Calculated properties

Q: What does r2SCAN give for an H atom (of a hydroxyl; nearest O at 1.023 and 3.11 Å; its O has Zn at 1.95 Å (which has 4 O), Zn at 1.99 Å (4 O), Zn at 2.10 Å (4 O); H at 1.264 Å) at two interstitial H from a split H2 (charge 0; as one H on metal and a hydroxyl; the metals nearest to either H are In at 1.9 Å, Zn at 2.4 Å, Zn at 2.4 Å, Zn at 2.5 Å and Zn at 2.5 Å) in amorphous In-Ga-Zn-O (In:Ga:Zn = 2:1:2) (remark: such values missed their lab check, which had only other elements; a learned potential made the glass)?
A: The ²H NMR quadrupolar coupling parameter C_Q is 0.163 MHz and the asymmetry η_Q of the quadrupole coupling tensor is 0.05.

Q: What does r2SCAN give for an H atom (neighbours In at 1.98 Å (which has 5 O), In at 2.08 Å (4 O); nearest O at 2.63 and 2.67 Å) at an O vacancy holding two H (charge +2; as one H on metal and a hydroxyl; the missing O was bonded to 3 In and 1 Zn; nearest metals In at 2.1 Å, In at 2.1 Å, In at 2.6 Å, Zn at 2.9 Å and In at 3.2 Å) in amorphous In-Zn-O with In:Zn = 2:1 (remark: such values missed their lab check, which had only other elements; a learned potential made the glass)?
A: The ²H NMR quadrupolar coupling parameter C_Q is 0.028 MHz and the asymmetry η_Q of the quadrupole coupling tensor is 0.59.

Q: What does HSE06 on r2SCAN geometries give for an H atom (neighbours Ga at 1.65 Å (which has 4 O), In at 2.18 Å (5 O); nearest O at 2.38 and 2.54 Å) at an O vacancy holding one H (charge +1; as H on metal; the missing O was bonded to 1 In and 2 Ga; nearest metals In at 1.6 Å, Ga at 1.9 Å, Ga at 3.2 Å, In at 3.2 Å and Ga at 3.3 Å) in amorphous In-Ga-O with In:Ga = 2:1 (remark: such values missed their lab check, which had only other elements; a learned potential made the glass; includes a lasting rearrangement of the glass)?
A: The ²H NMR quadrupolar coupling parameter C_Q is 0.054 MHz and the asymmetry η_Q of the quadrupole coupling tensor is 0.40.